According to WC, Co2AlSi [Fm-3m] (spins alternating (111) planes) (remark: doubtful: it includes the strain energy of another functional's geometry) has a relative energy (reference: run with ferromagnetic initial moments) of 36.74 meV per Co atom.

According to r²SCAN, Hf2CoIn [#123] (ferromagnetic (100) sheets with alternating magnetization) (remark: doubtful: it includes the strain energy of another functional's geometry) has a relative energy (reference: run with ferromagnetic initial moments) of 19.67 meV per Co atom.

At the PBEsol level, Co4Pd [#166] (NSP calculation) (remark: doubtful) shows a relative energy (reference: run with ferromagnetic initial moments) of 222.3 meV per Co atom.

According to optPBE-vdW, CoSeS [#31] (ferromagnetic (110) sheets with alternating magnetization) (remark: doubtful: it includes the strain energy of another functional's geometry) has a relative energy (reference: run with ferromagnetic initial moments) of 2.69 meV per Co atom.

According to MS-PBEl, NbCo5 [#65] (ferromagnetic (100) sheets with alternating magnetization) (remark: doubtful: it includes the strain energy of another functional's geometry) has a relative energy (reference: run with ferromagnetic initial moments) of 105.9 meV per Co atom.

According to HSE12s, Co3Ga2SnGe [C2/c] (no spin) (remark: doubtful: it includes the strain energy of another functional's geometry) has a relative energy (reference: run with ferromagnetic initial moments) of 864.9 meV per Co atom.

According to LAK, BaPbCo2O6 [#187] (NSP calculation) (remark: doubtful: it includes the strain energy of another functional's geometry) has a relative energy (reference: run with ferromagnetic initial moments) of 220.5 meV per Co atom.

At the PBEsol level, CoPt7 [#225] (ferromagnetic (111) sheets with alternating magnetization) (remark: doubtful) shows a relative energy (reference: run with ferromagnetic initial moments) of 69.52 meV per Co atom.

At the CAM-B3LYP level, CoGaB2O6 [R-3] (no spin) (remark: doubtful: it includes the strain energy of another functional's geometry) shows a relative energy (reference: run with ferromagnetic initial moments) of -497.0 meV per Co atom.

At the r²SCAN level, RbKCo4Te4 [C2/m] (spins alternating (110) planes) (remark: doubtful: it includes the strain energy of another functional's geometry) shows a relative energy (reference: run with ferromagnetic initial moments) of 51.38 meV per Co atom.

According to r²SCAN, CoPd4 [#87] (ferromagnetic (001) sheets with alternating magnetization) (remark: doubtful: it includes the strain energy of another functional's geometry) has a relative energy (reference: run with ferromagnetic initial moments) of 338.5 meV per Co atom.

At the RPA@PBEsol level, CoAg [#166] (NSP calculation) (remark: doubtful: it includes the strain energy of another functional's geometry) shows a relative energy (reference: run with ferromagnetic initial moments) of 379.2 meV per Co atom.